Calculated properties

We ran DD-r2SCANH with spin-orbit coupling on monoclinic AgCs₂PSe₄ (C2, monoclinic) and found that its excess of the least direct gap over the band gap by DD-r2SCANH is 0.20 eV.
We ran r2SCAN+rVV10 on trigonal K₃NaO₈Se₂ and found that its static dielectric constant is 8.2.
When CsMgBr3 (Pm-3m) is calculated with r2SCAN+rVV10, the volume is 30.6 Å³/atom.
We ran r2SCAN+rVV10 on NiAs-type BeTe and found that its volume is 19.2 Å³/atom.
We ran hybrid DFT (HSE06) on tetragonal ClCsF (I4/mmm, tetragonal) (remark: without LO-TO splitting) and found that its highest zone-center phonon frequency is 468 cm-1.
When tetragonal NRuSr (P4₂/mmc, tetragonal) is calculated with r2SCAN+rVV10, the density is 6.18 g/cm³, the energy above competing phases is 166 meV/atom, the cohesive energy is 4.90 eV/atom and the states at Fermi level is 0.54 per eV per atom.
We ran hybrid DFT (HSE06) on rhombohedral BBiO₃ (R-3c, rhombohedral) and found that its calculated least direct gap is 4.50 eV, its density is 6.83 g/cm³ and its energy above competing phases is 21 meV/atom.
When BaSrCa2Sn2 (P4mm) is calculated with r2SCAN+rVV10, the density is 4.06 g/cm³, the energy above competing phases is 41 meV/atom and the cohesive energy is 3.38 eV/atom.
When tetragonal Cd₂MgY₂ (I4/mmm, tetragonal) is calculated with DFT-PBE, the net magnetic moment is 0.00 μB/atom.
We ran r2SCAN+rVV10 on monoclinic S₄SiSn₂ (P2/c, monoclinic) and found that its volume is 26.3 Å³/atom.
We ran DFT (r2SCAN) on trigonal LaO₆PbSb (P312, trigonal) and found that its formation energy is -2.04 eV/atom.
When rhombohedral NiO₃Pb (R3c, rhombohedral) is calculated with r2SCAN+U, the formation energy is -1.15 eV/atom.
When Tl2MnTcCl6 (C2/m) is calculated with r2SCAN+rVV10, the net magnetic moment is 0.00 μB/atom.
When cubic AgCdHoZn (F-43m, cubic) is calculated with DFT (r2SCAN) (remark: 4f moments left out), the net magnetic moment is 0.00 μB/atom.
We ran hybrid DFT (HSE06) on orthorhombic P₂RuS₂ (Cmce, orthorhombic) and found that its calculated least direct gap is 1.35 eV.
When cubic Be₆F₃₀K₈Li₆Si (Pm-3, cubic) is calculated with r2SCAN+rVV10, the density is 2.07 g/cm³ and the cohesive energy is 4.76 eV/atom.
When hexagonal Bi₃CuZr₅ (P6₃/mcm, hexagonal) is calculated with DFT (r2SCAN), the net magnetic moment is 0.00 μB/atom.
We ran r2SCAN+rVV10 on tetragonal AsAu₂K₅O₄ (P-42m, tetragonal) and found that its net magnetic moment is 0.00 μB/atom.
When monoclinic HfO₄Pb₂ (P2₁/c, monoclinic) is calculated with r2SCAN, averaged at 300 K, the mean hole mass is 1.85 mₑ.
We ran DFT (r2SCAN) on trigonal AcPt₂Sb₂Sr (P-3m1, trigonal) and found that its density is 9.59 g/cm³, its energy above competing phases is -17 meV/atom, its cohesive energy is 4.85 eV/atom and its states at Fermi level is 0.22 per eV per atom.
When delafossite CuO₂Rh (temperature: 300) is calculated with Boltzmann equation in PET-MAD (on a structure that the potential relaxed and DFT didn't), the free path beyond which half of the heat is carried at 300 K by the Boltzmann equation in a learned potential is 54.2 nm.
We ran DFT (r2SCAN) on BaSrNb2O7 (Cmc21) and found that its density is 5.46 g/cm³ and its cohesive energy is 6.51 eV/atom.
We ran hybrid DFT (HSE06) on HfSiTe4 (Cmc21) and found that its calculated least direct gap is 0.91 eV.
When orthorhombic GeK₂O₃ (Cmc2₁, orthorhombic) is calculated with hybrid DFT (HSE06), the calculated band gap is 4.92 eV.
We ran r2SCAN+rVV10 on Ca2Pd4Zn3Al3 (P6/mmm) and found that its formation energy is -0.66 eV/atom.
When tetragonal BiCsPd₅S₂ (P4/mmm, tetragonal) is calculated with r2SCAN+rVV10, the highest plasma frequency of any direction is 4.39 eV and the difference between the highest and the lowest plasma frequency is 3.62 eV.
When monoclinic GeO₆Si₂ (C2, monoclinic) (temperature: 300) is calculated with Boltzmann equation in r2SCAN, the mean lattice thermal conductivity in r2SCAN at 300 K is 6.9 W/(m K).
When hexagonal As₂MgPd₂Y (P6₃/mmc, hexagonal) is calculated with DFT (r2SCAN), the formation energy is -0.94 eV/atom.
When Li11V2O4F9 (R-3m) is calculated with r2SCAN+U, the calculated least direct gap is 1.41 eV.
We ran r2SCAN+rVV10 on hexagonal Bi₂CsRbSn₂ (P-6m2, hexagonal) and found that its formation energy is -0.36 eV/atom.
When rhombohedral B₂CaO₂S₂ (R-3, rhombohedral) is calculated with r2SCAN, on the structure from r2SCAN, the electronic permittivity in r2SCAN is 3.33.
When rhombohedral GaSSr₂Zn (R3m, rhombohedral) is calculated with DFT (r2SCAN), the net magnetic moment is 0.00 μB/atom.